{"formula": "short-circuited metal-insulator-metal stack (metal: Al(111), insulator: wurtzite Al0.67Sc0.33N(0001))", "case": "8 cation planes thick, ordered alloy with zigzag chains of the rarer cation, fcc Al strained to fit the film, abrupt single-domain model, polarized from bottom to top, with one N vacancy in the layer of cation plane 2 from the bottom, one per 55 Å², neutral cell", "xc": "PBEsol with a finer k-mesh on r²SCAN+rVV10 geometries", "remark": "not checked against measurements; an electrode reconstructed", "uncorrected vacancy formation energy referenced to N2 at 0 K [eV]": 4.07}
{"formula": "HfO4Zr", "sg": "Pc, No. 7", "case": "aluminum substitutional on zirconium complexed with a titanium substitutional on hafnium (Al_Zr–Ti_Hf), polar orthorhombic phase, Hf and Zr in alternate (001) planes, charge 0, spin 1/2, about C1 symmetry, nucleus: Zr with 7 O at 2.03 to 2.30 Å, 3.69 Å from the atom with the most spin", "xc": "HSE06", "remark": "a lower, rearranged state exists; the isotropic part is numerically unsure by about 3 MHz; the isotropic part lacks core polarization", "⁹¹Zr hyperfine interaction tensor eigenvalue closest to zero [MHz]": 1.79, "⁹¹Zr principal hyperfine coupling constant of intermediate magnitude [MHz]": 1.95, "⁹¹Zr hyperfine interaction tensor eigenvalue of greatest magnitude [MHz]": 2.25}